DFT results

PBEsol predicts that polar orthorhombic HfO₂ (space group 29) with a cation-site Ce fraction of 6.25% (in-plane cell vectors of the polar phase's (001) plane scaled by 0% biaxial strain, own orientation of lowest energy, one special quasi-random Hf₃₀Ce₂O₆₄ cell) (remark: not checked against measurements) has a short lattice constant of the pseudocubic cell of 5.045 angstrom, an intermediate edge length of the pseudocubic cell of 5.071 angstrom and a longest pseudocubic axis of 5.247 angstrom.
r²SCAN predicts that monoclinic HfO₂, space group P21/c, doped with neodymium (6.25% of cation sites) and containing 1.56% compensating oxygen vacancies (fully relaxed, single Hf₃₀Nd₂O₆₃ SQS) (remark: not checked against measurements) has a short lattice constant of the pseudocubic cell of 5.139 angstrom, an intermediate edge length of the pseudocubic cell of 5.218 angstrom and a longest pseudocubic axis of 5.311 angstrom.
PBEsol predicts that P42/nmc ZrO₂ containing 6.25 cation% Y, 3.12 cation% Ce and compensating vacancies on 1.56% of O sites (fully relaxed, single Zr₂₉Y₂CeO₆₃ SQS) has a short lattice constant of the pseudocubic cell of 5.098 angstrom, an intermediate edge length of the pseudocubic cell of 5.108 angstrom and a longest pseudocubic axis of 5.159 angstrom.
r²SCAN+rVV10 gives ZrO₂:Y (Pca2₁, 6.25% cation-site substitution, 1.56% of O sites vacant for charge balance) (in-plane cell vectors of the polar phase's (111) plane scaled by +2% biaxial strain, own orientation of lowest energy, one special quasi-random Zr₃₀Y₂O₆₃ cell) (remark: not checked against measurements) a short lattice constant of the pseudocubic cell of 5.119 angstrom, an intermediate edge length of the pseudocubic cell of 5.144 angstrom and a longest pseudocubic axis of 5.319 angstrom.
LDA predicts that Ti-substituted Hf₀.₅Zr₀.₅O₂ with the tetragonal P42/nmc structure and an Ti cation fraction of 9.38% (fully relaxed, single Zr₁₅Hf₁₄Ti₃O₆₄ SQS) (remark: not checked against measurements) has a short lattice constant of the pseudocubic cell of 4.999 angstrom, an intermediate edge length of the pseudocubic cell of 5.013 angstrom and a longest pseudocubic axis of 5.131 angstrom.
r²SCAN+rVV10 gives orthorhombic antipolar Hf₀.₅Zr₀.₅O₂ (space group No. 61, Pbca) containing scandium on 6.25% of its cation sites and charge-balancing oxygen vacancies on 1.56% of its O sites (in-plane cell vectors of the polar phase's (111) plane scaled by -1% biaxial strain, own orientation of lowest energy, one special quasi-random Hf₁₅Zr₁₅Sc₂O₆₃ cell) (remark: not checked against measurements) a short lattice constant of the pseudocubic cell of 4.996 angstrom, an intermediate edge length of the pseudocubic cell of 5.067 angstrom and a longest pseudocubic axis of 5.211 angstrom.
r²SCAN predicts that Y/V co-substituted ZrO₂ (monoclinic, P21/c) with cation fractions of 3.12% and 3.12%, respectively (fully relaxed, single Zr₃₀YVO₆₄ SQS) (remark: not checked against measurements) has a short lattice constant of the pseudocubic cell of 5.159 angstrom, an intermediate edge length of the pseudocubic cell of 5.204 angstrom and a longest pseudocubic axis of 5.362 angstrom.
LDA gives Sc/Mo co-substituted ZrO₂ (monoclinic, P21/c) with cation fractions of 6.25% and 3.12%, respectively (fully relaxed, single Zr₂₉Sc₂MoO₆₄ SQS) (remark: not checked against measurements) a short lattice constant of the pseudocubic cell of 5.073 angstrom, an intermediate edge length of the pseudocubic cell of 5.169 angstrom and a longest pseudocubic axis of 5.230 angstrom.
r²SCAN predicts that Si-substituted HfO₂ with the tetragonal P42/nmc structure and an Si cation fraction of 6.25% (in-plane cell vectors of the polar phase's (001) plane scaled by +3% biaxial strain, own orientation of lowest energy, one special quasi-random Hf₃₀Si₂O₆₄ cell) (remark: not checked against measurements; the tetragonal cell is distorted, and is tetragonal only on average) has a short lattice constant of the pseudocubic cell of 5.030 angstrom, an intermediate edge length of the pseudocubic cell of 5.147 angstrom and a longest pseudocubic axis of 5.457 angstrom.
HSE06 gives monoclinic HfO₂, space group P21/c, doped with lutetium (18.8% of cation sites) and containing 4.69% compensating oxygen vacancies (fully relaxed, single Hf₂₆Lu₆O₆₁ SQS) (remark: not checked against measurements) a short lattice constant of the pseudocubic cell of 5.186 angstrom, an intermediate edge length of the pseudocubic cell of 5.192 angstrom and a longest pseudocubic axis of 5.330 angstrom.
LDA predicts that aluminum-doped tetragonal Hf₀.₅Zr₀.₅O₂ (P42/nmc), 6.25% of cation sites, with O vacancies on 1.56% (compensating) plus 1.56% (uncompensated) of O sites (fully relaxed, single Hf₁₅Zr₁₅Al₂O₆₂ SQS) (remark: not checked against measurements) has a short lattice constant of the pseudocubic cell of 4.997 angstrom, an intermediate edge length of the pseudocubic cell of 4.999 angstrom and a longest pseudocubic axis of 5.084 angstrom.
r²SCAN+rVV10 predicts that monoclinic ZrO₂, space group P21/c, doped with zinc (3.12% of cation sites) and containing 1.56% compensating oxygen vacancies (in-plane cell vectors of the polar phase's (001) plane scaled by 0% biaxial strain, own orientation of lowest energy, one special quasi-random Zr₃₁ZnO₆₃ cell) (remark: not checked against measurements) has a short lattice constant of the pseudocubic cell of 5.058 angstrom, an intermediate edge length of the pseudocubic cell of 5.264 angstrom and a longest pseudocubic axis of 5.281 angstrom.